Calculated properties

amorphous InGaZnO4, O atom (bonded to 2 In, 1 Ga and 1 Zn; 3.53 Å from the defect) at an O vacancy (charge 0; the missing O was bonded to 1 In and 3 Ga; nearest metals Ga at 1.8 Å, Ga at 2.3 Å, Ga at 2.3 Å, In at 2.4 Å and Ga at 3.6 Å)
functional: HSE06 on r²SCAN geometries
remark: such values missed their lab check; a learned potential made the glass; it may ionize in a larger cell
¹⁷O quadrupole coupling C_Q (eQV_zz/h): -3.02 MHz